DFT results

Nb2V2C3 (R3m), W atom occupying a Nb lattice site (6-fold site), 1/8 substitution by r²SCAN → energy of substitution 1.2 eV
Sr5Au2Ga (Fmmm) by HISS → D(E) averaged from about 0.4 eV below to about 0.4 eV above EF 0.591 states/eV per atom
Ba2CuO3 (Immm) by GGA-PBEsol (remark: doubtful: a missing or small moment may come from starting with too little spin, or none) → D(E) averaged from about 0.4 eV below to about 0.4 eV above EF 0.124 states/eV per atom
SrCaNi4Sn2 (P-6m2) by GGA-PBEsol → E_f -0.3 eV/atom
iridium oxide (IrO2) (Pa-3), P atom occupying an O lattice site, 1/16 substitution by r2SCAN+D3(BJ)-ATM → energy of substitution 1.8 eV
SrAg7Zn5 (C2), Ga substituting for Zn (next to 6 Ag and 4 Zn), 1 in 10 by HSE06 → D(E) averaged from about 0.4 eV below to about 0.4 eV above EF 0.286 states/eV per atom
CrFe3Ir4 (I4/mmm), (100) surface, 3.7 Å film by r2SCAN+SOC (remark: doubtful: it includes the strain energy of another functional's geometry) → surface formation energy 2.9 J/m²
HfTiCu (I4mm), (110) surface, 10.7 Å film by HISS (remark: doubtful: it includes the strain energy of another functional's geometry) → surface formation energy 2.2 J/m²